Calculated properties

Calculations on monoclinic TaTiNb₁₆ [C2/m] with r²SCAN yield a computed band gap Eg of 0.00 eV.